Calculated properties

- CsScSTe in R3m: WC electron effective mass 0.50 m_0
- CuAu-type IrNb, -0.8% isotropic strain within the (110) plane: N12 (remark: without LO-TO splitting) highest Γ-point phonon frequency 205 cm-1
- GaInZn2Ag4 in Cmmm: PBEsol+D3(BJ) near-Fermi-level density of states (DOS, window half-width ≈ 0.2 eV) 0.265 states/eV per atom
- RhPdCaP2 in I-4m2: PBEsol frequency of the lowest Γ-point optical mode (negative values denote imaginary frequencies) 71.21 cm-1, basal-plane resistivity due to electron-phonon scattering at 300 K 48.59 μΩ cm, e-ph resistivity at 300 K (I ∥ c) 13.37 μΩ cm, λ 0.346, electronic mean free path ℓ at 300 K 8.764 nm
- AlGaZn2Sc in Imm2, keeping the LaZn2GaAl lattice: PBEsol near-Fermi-level density of states (DOS, window half-width ≈ 0.2 eV) 0.312 states/eV per atom
- delafossite YCuO2 in R-3m, -1% biaxial strain in the (11-20) plane: MACE-MPA-0 (machine-learned potential) E(ε) − E(0) 2.298 meV/atom, average of the two in-plane principal stresses (tension taken as positive) -2.321 GPa
- MgHfZnGa in Pmmm, +0.75% biaxial strain in the (010) plane: PBEsol volume per atom 17.2 Å³ per atom
- HfTiN2S in I4mm, +1% biaxial strain in the (001) plane, other dimensions held: PBEsol frequency of the lowest Γ-point optical mode (negative values denote imaginary frequencies) 70.93 cm-1
- Ga2Sc2La in I4/mmm: PBEsol ΔHf -0.51 eV/atom
- Na2HOCl in P4mm: r²SCAN+D3(BJ) ΔHf -1.74 eV/atom
- InWZr2 in P4/mmm: r2SCAN ΔHf -0.19 eV/atom
- PdHf2 in I4/mmm: LAK ΔHf -0.44 eV/atom